First-principles data

the SnS monolayer (SnS structure type) (armchair strain: -2%, zigzag axis: fixed, ions relaxed, initial structure: polar) was studied in DFT (PBEsol) (remark: not checked against measurements; it has no polar well), where its armchair-direction cell parameter equals 4.006 Å, its lattice constant along the zigzag direction equals 4.045 Å, its thickness measured from the bottom atomic plane to the top atomic plane equals 2.88 Å, its cation off-centering along the armchair direction equals 0.004 Å, its 2D stress in the armchair direction (tensile positive) equals -0.61 N/m and its stress along the zig-zag direction (2D, positive for tension) equals -0.38 N/m. Within DFT (LDA), a single GeS sheet adopting the SnS crystal structure (armchair strain: +2%, zigzag axis: fixed, ions relaxed, initial structure: polar) (remark: not checked against measurements) is found to have an armchair-direction cell parameter of 4.044 Å, a lattice constant along the zigzag direction of 3.715 Å, a thickness measured from the bottom atomic plane to the top atomic plane of 2.42 Å, a cation off-centering along the armchair direction of 0.369 Å, an in-plane P_2D of 385 pC/m and a cation effective charge over the full polar displacement of 4.9 e. Within DFT (r2SCAN), an SnS-type monolayer of SnTe (at +4% strain along the zigzag axis with the other axis held, relaxed from a polar start) (remark: not checked against measurements) is found to have an armchair-direction cell parameter of 4.689 Å, a lattice constant along the zigzag direction of 4.685 Å, a thickness measured from the bottom atomic plane to the top atomic plane of 2.95 Å, a cation off-centering along the armchair direction of 0.341 Å, an in-plane P_2D of 264 pC/m and a cation effective charge over the full polar displacement of 5.3 e. a single SnSe sheet adopting the SnS crystal structure (+1% equibiaxial strain, relaxation seeded with a polar structure) was studied in DFT (LDA) (remark: not checked against measurements), where its armchair-direction cell parameter equals 4.239 Å, its lattice constant along the zigzag direction equals 4.240 Å, its thickness measured from the bottom atomic plane to the top atomic plane equals 2.69 Å, its cation off-centering along the armchair direction equals 0.115 Å, its in-plane P_2D equals 114 pC/m and its cation effective charge over the full polar displacement equals 5.5 e. Within DFT (PBEsol), a single GeSe sheet adopting the SnS crystal structure (armchair strain: +4%, zigzag axis: fixed, ions relaxed, initial structure: polar) (remark: not checked against measurements) is found to have an armchair-direction cell parameter of 4.233 Å, a lattice constant along the zigzag direction of 3.943 Å, a thickness measured from the bottom atomic plane to the top atomic plane of 2.58 Å, a cation off-centering along the armchair direction of 0.348 Å, an in-plane P_2D of 351 pC/m and a cation effective charge over the full polar displacement of 5.3 e.